| Formula | Space group | Case | Functional | Nearest-neighbor Cl–Ge distance [Å] | Distance from Cl to each of its 2nd to 3rd closest Ge neighbors [Å] |
|---|---|---|---|---|---|
| rutile germania | P42/mnm, no. 136 | Cl atom occupying an O lattice site (Cl_O), net charge +1 e | hybrid DFT (HSE06) | 2.17 | 2.18 |